Computed values

When the reaction GeH4(g) + Cl* → H* + GeH3Cl(g) (exchange with a surface group; the two bonds swap partners) at a surface Ge atom next to Si on Si(001)-(2×1):Cl (2.36 nm² cell) is calculated with r²SCAN+rVV10, the r(H-Ge), bond formed, in the product geometry is 1.53 Å.